formula	space group	case	method	remark	result
diamond cubic Si	Fd-3m	As on Si's site next to interstitial C, in its lowest form at each charge	HSE06	-	(0/−) level relative to the valence band maximum 0.79 eV; pressure coefficient of the (0/-1) transition level relative to the valence band maximum -12 meV/GPa; rate of change with pressure of EC − ET for the (0/-1) level -6 meV/GPa
an adatom of S on free-standing monolayer GeS (puckered)	-	-	HSE06	an unsure charge correction; a charge is only barely stable; such values missed their lab check	(2+/+) level relative to the valence band maximum -0.19 eV; (2+/+) level's depth below the conduction band minimum 2.65 eV; ε(+2/+1) vs. vacuum -5.78 eV
beta-gallium(III) oxide	-	missing gallium atom, on the Ga site with 4 O neighbours at a mean 1.84 Å, net spin 1 μB at charge 0 and 2 μB at charge -1, in a metastable form at charge 0	HISS	one charge is never the lowest (negative U); may be a broken-symmetry spin state; this method missed its lab check	(0/−) level relative to the valence band maximum 1.69 eV; (0/−) level's depth below the conduction band minimum 3.70 eV
cubic copper(I) oxide	No. 224	cadmium-for-copper substitution	HSE06	spin-orbit coupling matters here, and is left out; a charge may not be stable; this method missed its lab check	(0/−) level relative to the valence band maximum 1.96 eV; (0/−) level's depth below the conduction band minimum 0.07 eV
β-Si3N4	P63/m	interstitial Si, net spin 1 μB at charge +3 and 0 μB at charge +2, in a metastable form at charge +2	DD-r2SCAN	-	(3+/2+) level relative to the valence band maximum 0.93 eV; (3+/2+) level's depth below the conduction band minimum 6.02 eV
1T-HfSe2 (monolayer, free-standing), defect: Se adatom	-	-	dielectric-dependent range-separated hybrid r2SCAN	one charge is never the lowest in HSE06 (negative U); a charge is only barely stable; such values missed their lab check	(2+/+) level relative to the valence band maximum 0.12 eV; (2+/+) level's depth below the conduction band minimum 1.94 eV; ε(+2/+1) vs. vacuum -6.37 eV
C interstitial within a freestanding 2H-MoTe2 monolayer	-	-	r2SCAN+rVV10	the carrier is lower when delocalised; such values missed their lab check	(0/−) level relative to the valence band maximum 1.59 eV; (0/−) level's depth below the conduction band minimum -0.41 eV; ε(0/-1) vs. vacuum -3.49 eV; (−/2−) level relative to the valence band maximum 1.68 eV; (−/2−) level's depth below the conduction band minimum -0.51 eV; ε(-1/-2) vs. vacuum -3.40 eV
cubic carbon	No. 227	defect pair of substitutional silicon and substitutional boron, in its lowest form at each charge	DD-r2SCAN	-	(+/0) level relative to the valence band maximum 0.36 eV; pressure coefficient of the (+1/0) transition level relative to the valence band maximum 2 meV/GPa; rate of change with pressure of EC − ET for the (+1/0) level 4 meV/GPa
3R-molybdenum disulphide	No. 160	sodium-for-molybdenum substitution	DD-RSH-CAM	-	(0/−) level relative to the valence band maximum 0.11 eV; (0/−) level's depth below the conduction band minimum 1.28 eV; (−/2−) level relative to the valence band maximum 0.76 eV; (−/2−) level's depth below the conduction band minimum 0.62 eV
a vacancy of S beside a vacancy of S in the same plane in free-standing monolayer MoSSe (Janus 2H)	-	-	r2SCAN+rVV10	the same atoms are lower as another defect; such values missed their lab check	(+/0) level relative to the valence band maximum -0.07 eV; (+/0) level's depth below the conduction band minimum 1.74 eV; ε(+1/0) vs. vacuum -5.95 eV; (0/−) level relative to the valence band maximum 1.42 eV; (0/−) level's depth below the conduction band minimum 0.25 eV; ε(0/-1) vs. vacuum -4.46 eV
bixbyite In2O3	Ia-3	B on O's site	r2SCAN with HSE06 band edges + a hydrogenic model with r2SCAN's band mass	the host's gap may be too narrow	(2+/+) level relative to the valence band maximum 2.50 eV; (2+/+) level's depth below the conduction band minimum 0.10 eV; (+/0) level relative to the valence band maximum 2.58 eV; (+/0) level's depth below the conduction band minimum 0.03 eV
4H-silicon carbide	No. 186	vanadium-for-silicon substitution, on the quasi-cubic site of Si, net spin 1 μB at charge 0 and 2 μB at charge -1	HISS	this method missed its lab check	(0/−) level relative to the valence band maximum 1.98 eV; (0/−) level's depth below the conduction band minimum 1.70 eV
rutile GeO2	P42/mnm	Ce on Ge's site	r2SCAN with HSE06 band edges + a polaron self-interaction correction	less sure for a partly filled d or f shell; the host's gap may be too narrow; not checked against measurements	(+/0) level relative to the valence band maximum 0.27 eV; (+/0) level's depth below the conduction band minimum 3.48 eV
cubic scandia	-	phosphorus-for-oxygen substitution	r2SCAN with HSE06 band edges	an unsure finite-size correction; the host's gap may be too narrow; this method missed its lab check	(5+/3+) level relative to the valence band maximum 2.39 eV; (5+/3+) level's depth below the conduction band minimum 3.30 eV
hafnon (hafnium orthosilicate)	-	tungsten interstitial	r2SCAN with HSE06 band edges	a lower state may be missing; spin-orbit coupling matters here, and is left out; less sure for a partly filled d or f shell; an unsure finite-size correction; the host's gap may be too narrow	(2−/4−) level relative to the valence band maximum 6.13 eV; (2−/4−) level's depth below the conduction band minimum 1.12 eV
monoclinic hafnia	-	mercury-for-hafnium substitution, net spin 0 μB at charge +2 and 1 μB at charge +1	HISS	this method missed its lab check	(2+/+) level relative to the valence band maximum 1.33 eV; (2+/+) level's depth below the conduction band minimum 5.25 eV